Crystal	Symmetry	Functional	Result
SrLaAuSi3	Fmmm	r²SCAN	principal EFG component Vzz at the Au site 20.0 ×10²¹ V/m²; EFG asymmetry parameter η at the Au site 0.13; size of the Au NMR quadrupolar coupling CQ 264 MHz; frequency of the uppermost Au NQR line 132 MHz
Y2Au3Zn6	P-62m	r²SCAN	principal EFG component Vzz at the Au site 16.2 ×10²¹ V/m²; EFG asymmetry parameter η at the Au site 0.38; size of the Au NMR quadrupolar coupling CQ 214 MHz; frequency of the uppermost Au NQR line 110 MHz
CaAuGaAl	C2/m	r²SCAN	principal EFG component Vzz at the Au site -8.19 ×10²¹ V/m²; EFG asymmetry parameter η at the Au site 0.74
Rb2Pd2Hg	R-3m	r2SCAN+rVV10	principal EFG component Vzz at the Rb site -2.90 ×10²¹ V/m²; EFG asymmetry parameter η at the Rb site 0.00; size of the Rb NMR quadrupolar coupling CQ 9.36 MHz; frequency of the uppermost Rb NQR line 4.68 MHz; principal EFG component Vzz at the Pd site 6.79 ×10²¹ V/m²; EFG asymmetry parameter η at the Pd site 0.00